Simulation summary

We ran SevenNet-0 (machine-learned potential) on Ba2SbTaO6 (No. 123) and found that its lowest optical phonon at the zone centre (negative if imaginary) is -86.04 cm⁻¹.
We ran PBEsol on Hg3S2Se (P-3m1) (on the lattice of Pb3S2Se) and found that its lowest optical phonon at the zone centre (negative if imaginary) is -164.5 cm⁻¹.
When TiCu (No. 194) is calculated with PBEsol, the lowest optical phonon at the zone centre (negative if imaginary) is 78.21 cm⁻¹.
We ran rev-vdW-DF2 on 2H-tungsten(IV) selenide and found that its lowest optical phonon at the zone centre (negative if imaginary) is 21.87 cm⁻¹.
We ran PBEsol on anti-CdI2-type ditantalum carbide (-1.5% biaxial (0001) strain at constant perpendicular cell length) and found that its lowest optical phonon at the zone centre (negative if imaginary) is 134.8 cm⁻¹.
When MnIrNiIn (F-43m) is calculated with PET-OMat-S (machine-learned potential), the lowest optical phonon at the zone centre (negative if imaginary) is 129.4 cm⁻¹.
We ran PBEsol on GaAl2As3 (P3m1) and found that its lowest optical phonon at the zone centre (negative if imaginary) is 60.31 cm⁻¹.
When KLaZr2O6 (P4/mmm) (on the lattice of KLaTi2O6) is calculated with PBE, the lowest optical phonon at the zone centre (negative if imaginary) is -134.3 cm⁻¹.
When Fe3CoS2Se2 (Pm) is calculated with PET-OMat-S (machine-learned potential), the lowest optical phonon at the zone centre (negative if imaginary) is 122.5 cm⁻¹.
When CaF2-type cobalt disilicide ([001]–[110] shear strain: +4.5%) is calculated with optB86b-vdW, the lowest optical phonon at the zone centre (negative if imaginary) is 317.6 cm⁻¹.
When HfMo2Nb2N5 (No. 107) is calculated with SevenNet-l3i5 (machine-learned potential), the lowest optical phonon at the zone centre (negative if imaginary) is -184.7 cm⁻¹.
When BaAlSi (No. 187) (biaxially strained by -0.5% in the (0001) plane) is calculated with PBEsol, the lowest optical phonon at the zone centre (negative if imaginary) is 114.9 cm⁻¹.
When Ir3Si (No. 221) is calculated with PBE, the lowest optical phonon at the zone centre (negative if imaginary) is 55.15 cm⁻¹.
We ran PBE on BaHgTe2 (No. 166) and found that its lowest optical phonon at the zone centre (negative if imaginary) is 25.04 cm⁻¹.
We ran MACE-MPA-0 (machine-learned potential) on a freestanding sheet of NbSSe and found that its lowest optical phonon at the zone centre (negative if imaginary) is 136.5 cm⁻¹.
We ran SevenNet-l3i5 (machine-learned potential) on YScAl2O6 (No. 121) and found that its lowest optical phonon at the zone centre (negative if imaginary) is -231.3 cm⁻¹.